Simulation summary

crystal & space group & system & theory & remark & mean density of states in a window of roughly ±0.2 eV centred on EF [states/eV per atom] \\
\hline
CuZn₃Ga & Cmcm & - & DFT-LDA & - & 0.190 \\
AgCu₂Al₄ & R-3m & (0001) surface plane, 15.3 Å slab & DFT-LDA & doubtful & 0.309 \\